In2SnO5 (space group Cmcm) | r2SCAN | E_form -1.8 eV/atom
AuIn8Bi2, (100) thin film, approximately 8 Å thick, indexed in the ordered unit cell, with Ga on the outermost In sites | r2SCAN | calculated band gap 0.0 eV
CuPAsN (space group C2) | r2SCAN | mean atomic volume 15 Å^3/atom
ordered Mg0.5Zn0.5TlF3 (space group P4/mmm) | r2SCAN | E_form -2.7 eV/atom
TiCoGe (space group Pnma), Si at the Ge position (SiGe), site fraction 1/8 | BEEF-vdW | density of electronic states g(E) within roughly 0.4 eV on either side of the Fermi level 0.812 states/eV per atom
Fe3Co5Ni2 (space group Cm) | r2SCAN | net magnetic moment μ 1.8 μB/atom
Ni4AuAl3 (space group P4/mmm), Pb at the Al position (PbAl) (site 1 of 3), site fraction 1/12 | r²SCAN+SOC | energy of substitution 3.3 eV
Tl2MnSnCl6 (space group R-3), (11-20) surface, 7.4 Å film | r2SCAN (remark: not the ground state; doubtful: the result may have an error that comes from the set-up or the analysis) | largest local magnetic moment (spin contribution) 4.403 μB